Simulation summary

NiAu4Cu5 (110) (space group P4/mmm, tetragonal), d_slab = 8.2 Å; HSE06 (remark: doubtful); density of states N(E) averaged over approximately E_F ± 0.2 eV 0.236 states/eV per atom